Calculated properties

H₂O₂ on Ir(111) precovered with 0.25 ML O in fcc sites, (2×2) cell, non-dissociative adsorption, θ = 0.98 nm⁻² / rev-vdW-DF2 (remark: at best metastable, as a reacted form is lower in r2SCAN+rVV10) / shortest O-Ir bond length between adsorbate and surface: 2.21 Å